According to PBE0+D3(BJ)-ATM, the (11-20) face of CaCdGeP2 [P63mc, #186] (slab thickness = 7.9 Å) (remark: doubtful: the step to a band edge, which was taken from another method's bands, may not hold here) has an ionization potential of 5.2 eV.

At the PET-OMat-S (machine-learned potential) level, ordered In0.5Ga0.5P [R-3m, #166] shows a formation energy of 0.0 eV/atom.

According to PBEsol, MnIrB4 [Pmm2, #25] has a calculated band gap of 0.0 eV.

At the PBE level, the (010) face of Ga2AlN3 [Imm2, #44] (slab thickness = 14.3 Å) shows a mean distance to the nearest neighbour of 1.907 Å, a distance between the film's outermost nuclei of 12.68 Å and a shortest distance between two atoms of 1.854 Å.